DFT results

AgNi2GaF8 (silver nickel gallium fluoride) (space group No. 65), neutral Va_F (3-fold site), relative to the pure elements, supercell of 24 atoms by DFT (r2SCAN) => defect formation energy 5.4 eV
GaAl5As3Sb3 (space group No. 6), neutral Va_Sb (site 3 of 3), relative to the pure elements, supercell of 24 atoms by DFT (r2SCAN) => defect formation energy 3.7 eV
Fe4Al3B2 (iron aluminum boride) (space group No. 123) by BLYP => average DOS within approximately ±0.4 eV of the Fermi level 0.514 states/eV per atom
sodium peroxide (NaO) (space group No. 136) by hybrid DFT (HSE06) => theoretical Eg 4.0 eV
Sn2Ge2Si3 (space group P1), neutral Si vacancy (site 5 of 6), 28-atom cell by DFT-PBEsol => theoretical HOMO-LUMO energy gap ΔEHL 0.000 eV
Y8Ge3PS4 (space group No. 166), neutral Ge_i, periodic cell with 32 atoms by hybrid DFT (HSE06) => average DOS within approximately ±0.4 eV of the Fermi level 0.191 states/eV per atom
intermetallic Ag4Cu(110) (space group No. 129), thickness t = 8.1 Å by DFT (r2SCAN) => surface formation energy 1.1 J/m2
KBiSSe (space group No. 160), neutral Va_Se, relative to the pure elements, supercell of 28 atoms by MACE-MPA-0 (machine-learned potential) (remark: doubtful) => defect formation energy 2.2 eV
Ca4S3 (calcium sulfide) (space group No. 166), (10-11) facet, thickness t = 10.2 Å by DFT (LDA) => work function φ 3.8 eV
AgInTiS3 (silver indium titanium sulfide) (space group No. 63), (010) facet, thickness t = 7.6 Å by r²SCAN+D3(BJ)-ATM => surface formation energy 0.6 J/m2
Sr3Ni4Sb4 (strontium nickel antimonide) (space group No. 121), neutral Ni_Sb, periodic cell with 33 atoms by HISS => average DOS within approximately ±0.4 eV of the Fermi level 0.380 states/eV per atom
thallium hexachloroplatinate (Tl2PtCl6) (space group No. 225), (111) facet, thickness t = 5.6 Å by DFT-PBEsol => surface formation energy 0.1 J/m2